Computed values

Within r²SCAN+rVV10, trigonal Gd2SnI2 (gadolinium tin iodide) (P-3m1, trigonal) is found to have a Gd phonon band center of 95 cm^-1, a Sn phonon band center of 121 cm^-1 and an I phonon band center of 77 cm^-1.
Within r²SCAN+rVV10, orthorhombic BaLa2Se4 (barium lanthanum selenide) (Pnma, orthorhombic) is found to have a Ba phonon band center of 85 cm^-1, a La phonon band center of 108 cm^-1 and a Se phonon band center of 124 cm^-1.
Within r²SCAN+rVV10, triclinic ScPSe2S2 (P-1, triclinic) is found to have a Sc phonon band center of 202 cm^-1, a P phonon band center of 389 cm^-1, a Se phonon band center of 140 cm^-1 and a S phonon band center of 252 cm^-1.
Within r2SCAN meta-GGA, BaAl2Si2O8 (P21/c) is found to have a Ba phonon band center of 93 cm^-1, an Al phonon band center of 491 cm^-1, a Si phonon band center of 600 cm^-1 and an O phonon band center of 509 cm^-1.
tetragonal Cu2MnSnTe4 (copper manganese tin telluride) (I-42m, tetragonal) was studied in r²SCAN+rVV10, where its mean phonon frequency equals 122 cm^-1, its θD (from mean phonon frequency) equals 234 K, its widest gap in the phonon density of states equals 9 cm^-1, its E_ZPE equals 22.7 meV per atom and its cV(298 K) equals 0.238 J/g·K.
Within r2SCAN meta-GGA, rhombohedral MgZrO3 (magnesium zirconium oxide) (R3c, rhombohedral) is found to have a Mg phonon band center of 321 cm^-1, a Zr phonon band center of 228 cm^-1 and an O phonon band center of 434 cm^-1.
orthorhombic TiPtSi (titanium platinum silicide) (Pnma, orthorhombic) was studied in r2SCAN meta-GGA, where its mean phonon frequency equals 232 cm^-1, its θD (from mean phonon frequency) equals 445 K, its widest gap in the phonon density of states equals 68 cm^-1, its E_ZPE equals 43.1 meV per atom and its cV(298 K) equals 0.245 J/g·K.
Within r²SCAN+rVV10, KSn2Cl5 (I4/mcm) is found to have a K phonon band center of 92 cm^-1, a Sn phonon band center of 82 cm^-1 and a Cl phonon band center of 139 cm^-1.
Within r2SCAN meta-GGA, trigonal SrBi2O6 (strontium bismuth oxide) (P-31m, trigonal) is found to have a Sr phonon band center of 121 cm^-1, a Bi phonon band center of 152 cm^-1 and an O phonon band center of 400 cm^-1.
Within r²SCAN+rVV10, ScInSe2 (R-3m) is found to have a mean phonon frequency of 125 cm^-1, a θD (from mean phonon frequency) of 239 K, a widest gap in the phonon density of states of 8 cm^-1, an E_ZPE of 23.2 meV per atom and a cV(298 K) of 0.302 J/g·K.
Bi12SiO20 (I23) was studied in r2SCAN meta-GGA, where its Bi phonon band center equals 107 cm^-1, its Si phonon band center equals 561 cm^-1 and its O phonon band center equals 387 cm^-1.
Within r2SCAN meta-GGA, monoclinic CaGa2O4 is found to have a Ca phonon band center of 203 cm^-1, a Ga phonon band center of 253 cm^-1 and an O phonon band center of 452 cm^-1.